Q: What does r²SCAN+U+rVV10 give for MoCl3 (space group Pnna)?
A: The net moment is 0.0 μB per atom.